When NaAg<sub>3</sub>F<sub>4</sub> (Pmmn) is calculated with r2SCAN meta-GGA, the hole eff. mass (a direction) is 0.89 m₀, the m<sub>h</sub>* along b is 10 m₀ and the effective hole mass along the crystallographic c axis is 30 m₀.
We ran r2SCAN meta-GGA on LiMo<sub>2</sub>O<sub>5</sub>(AsO<sub>4</sub>) (Pmmn) and found that its hole eff. mass (a direction) is 1.4 m₀, its m<sub>h</sub>* along b is 7.0 m₀ and its effective hole mass along the crystallographic c axis is 34 m₀.